Crystal & Symmetry & System & Theory & Remark & ΔE$_f$ [eV] \\
\hline
rhombohedral Al$_3$NO$_3$ & R$\bar{3}$m & neutral point defect $\mathrm{N_{i}}$, 28-atom supercell, elemental reference states & SCAN & doubtful: it includes the strain energy of another functional's geometry & 5.54 \\
BeTiB & P-6m2 & neutral Ti vacancy, 24-atom cell, from the pure elements & MACE-MPA-0 (machine-learned potential) & - & 4.69 \\
trigonal Pb$_3$S$_2$Se & P$\bar{3}$m1 & neutral point defect $\mathrm{V_{Se}}$, 36-atom supercell, elemental reference states & PBE & doubtful: it includes the strain energy of another functional's geometry & 1.79 \\
Ir & - & neutral point defect $\mathrm{N_{i}}$, 27-atom supercell, elemental reference states & SevenNet-0 (machine-learned potential) & - & 2.14 \\
akimotoite (MgSiO$_3$) & - & neutral point defect $\mathrm{Si_{Mg}}$, 40-atom supercell, elemental reference states & r2SCAN & - & 6.67 \\
orthorhombic ordered W$_{0.75}$Mo$_{0.25}$Ge$_{0.25}$Si$_{1.75}$ & Amm2 & neutral point defect $\mathrm{V_{Si}}$ (next to 1 Mo, 5 Si and 4 W), 24-atom supercell, elemental reference states & MACE-MPA-0 (machine-learned potential) & - & 2.27 \\
tetragonal NbCo$_2$Al & P4/mmm & neutral point defect $\mathrm{Co_{Nb}}$, 32-atom supercell, elemental reference states & MACE-MPA-0 (machine-learned potential) & - & 0.61 \\
Ta3V3B4 & P2/m & neutral Ta vacancy (12-fold site), 30-atom cell, from the pure elements & r2SCAN & - & 3.59 \\